orthorhombic Ti5VGe12 [F222, orthorhombic] by r²SCAN => incompressibility 126 GPa
monoclinic Ti6IrNbO16 [C2, monoclinic] by r2SCAN+U => incompressibility 220 GPa
orthorhombic Ta4WRu [Cmmm, orthorhombic] by r²SCAN => incompressibility 247 GPa
monoclinic CeCmO4 [P21/m, monoclinic] by r²SCAN => incompressibility 134 GPa
Ni2Be5 [P6/mmm] by r²SCAN => incompressibility 163 GPa
V4CrC4 [I4/m] by r²SCAN => incompressibility 224 GPa
NaTl-type LiZn by r²SCAN => incompressibility 47 GPa
cubic TlBi3 [Pm-3m, cubic] by r2SCAN+rVV10 => incompressibility 50 GPa
Ca2YN2 [P-3m1] by r²SCAN => incompressibility 57 GPa
triclinic HgGa4As4Te [P1, triclinic] by r2SCAN+rVV10 => incompressibility 65 GPa
orthorhombic NaSn3P3 [Pmc21, orthorhombic] by r²SCAN => incompressibility 28 GPa
Y3Pd7Au2 [P4/mmm] by r2SCAN+rVV10 => incompressibility 145 GPa